Simulation summary

Compound  Symmetry  Case  Method  Remark  Result
VSr₂O₄  -  (001)-cut slab, about 13 Å thick  r2SCAN  -  density of states within about 0.2 eV of the Fermi level 0.328 states/eV per atom; spin polarisation near the Fermi level 94.19 %; largest spin moment on one atom 0.769 μB
Pd₂CaAs₂  -  (100)-cut slab, about 9 Å thick (on the ordered crystal's own axes)  r2SCAN  doubtful  density of states within about 0.2 eV of the Fermi level 0.402 states/eV per atom
tantalum(III) nitride (TaN)  P6₃/mmc  (10-10) face, 12.5 Å film  PBE  -  density of states within about 0.2 eV of the Fermi level 0.288 states/eV per atom
ordered Ta₀.₂₅Nb₀.₇₅  Fm-3m  (110) face, 9.3 Å film  PBE  -  density of states within about 0.2 eV of the Fermi level 1.317 states/eV per atom
Al₂Li₃  R-3m  (10-11) face, 11.1 Å film  r2SCAN+D3(BJ)  -  density of states within about 0.2 eV of the Fermi level 0.280 states/eV per atom
W₂NbS₆  Cm  -  PBE+D3(BJ)  -  density of states within about 0.2 eV of the Fermi level 0.323 states/eV per atom
Zr₂HfN₃  P-3m1  -  r2SCAN+SOC  -  density of states within about 0.2 eV of the Fermi level 0.298 states/eV per atom
NiIr₂Si₆  I4/mmm  (100) face, 7.9 Å film  PBEsol  doubtful  density of states within about 0.2 eV of the Fermi level 0.322 states/eV per atom